HSE06 predicts that a Si dangling bond backed by two Si and one Ge near the interface of the HfO2/SiO2 stack on Si0.5Ge0.5(001) strained to Si (0.6 Å into the Si0.5Ge0.5 from interface 4, the lower (001) face of Si0.5Ge0.5 against SiO2) (remark: one site in one model; one charge is only metastable; this method failed its lab check on Si and SiC) has a vertical charge transition level above the Si0.5Ge0.5 VBM (charge +1 → 0) of 0.05 eV, a Franck-Condon shift in the final state of the +1 → 0 charge transition of 0.42 eV and a mass-weighted displacement ΔQ between charge states +1 and 0 of 4.1 amu^½ Å.
HSE06 predicts that an O vacancy near the interface of SiO2 on Si0.5Ge0.5(001) strained to Si (2.1 Å into the amorphous SiO2 from interface 2, at a site bonded to 2 Si) (remark: one site in one model; one charge is only metastable; the defect moves or rebonds away from this site; this method missed its lab check; includes rebonding) has a vertical charge transition level above the Si0.5Ge0.5 VBM (charge +1 → 0) of 0.41 eV, a Franck-Condon shift in the final state of the +1 → 0 charge transition of 1.99 eV and a mass-weighted displacement ΔQ between charge states +1 and 0 of 12.9 amu^½ Å.
HSE06 gives a Ge vacancy (V_Ge) near the interface of a coherent Si0.5Ge0.5 film on Si(001) (2.1 Å into the Si0.5Ge0.5 from interface 1, at a site bonded to 2 Ge + 2 Si) (remark: one site in one model; this method missed its lab check) a vertical charge transition level above the Si0.5Ge0.5 VBM (charge 0 → -1) of 0.45 eV, a Franck-Condon shift in the final state of the 0 → -1 charge transition of 0.15 eV, a vertical charge transition level above the Si0.5Ge0.5 VBM (charge -1 → 0) of 0.16 eV, a Franck-Condon shift in the final state of the -1 → 0 charge transition of 0.14 eV and a mass-weighted displacement ΔQ between charge states 0 and -1 of 2.9 amu^½ Å.